Computed values

Task: estimate the r2SCAN+U+rVV10 result for Bi₂CoSnO₆ [#15].
Answer: density 8.65 g/cm^3

Q: What does r2SCAN+U give for RbCuCoO2 [P21]?
A: The density is 4.23 g/cm^3 and the ΔE vs. competing phases is 37 meV per atom.

Q: What does GGA-PBEsol give for BaCoZnAs₂ [#119]?
A: The density is 6.80 g/cm^3, the ΔE vs. competing phases is 148 meV per atom and the D(E_F) is 0.68 per eV per atom.

Task: estimate the r2SCAN+rVV10 result for V₅Te₄ [#12].
Answer: density 6.53 g/cm^3, ΔE vs. competing phases 12 meV per atom, E_coh 4.38 eV atom⁻¹ and D(E_F) 0.03 per eV per atom

Task: estimate the r²SCAN result for Ba₃YWAs₅ [#2].
Answer: density 5.59 g/cm^3, ΔE vs. competing phases 75 meV per atom and E_coh 4.39 eV atom⁻¹

Task: estimate the r2SCAN+rVV10 result for MgSn2Sb2 [C2].
Answer: density 4.88 g/cm^3, ΔE vs. competing phases 22 meV per atom and E_coh 3.02 eV atom⁻¹

Task: estimate the r²SCAN result for Sr₃YScAs₄ [#11].
Answer: density 4.34 g/cm^3, ΔE vs. competing phases 96 meV per atom and E_coh 4.21 eV atom⁻¹

Task: estimate the r²SCAN result for Sr₄CoFeN₄ [#8].
Answer: density 4.79 g/cm^3, ΔE vs. competing phases 50 meV per atom and E_coh 4.26 eV atom⁻¹